{"formula": "Ru at a Ni site of the [1-10] Σ9 (221) symmetric tilt grain boundary in NiAl with the CsCl structure", "case": "solute on the Ni site 1.3 Å away from the interface plane, boundary area of 0.74 nm² per solute atom", "xc": "r²SCAN", "remark": "not checked against measurements", "segregation energy from a substitutional site in bulk NiAl (negative if bound) [eV]": 0.66}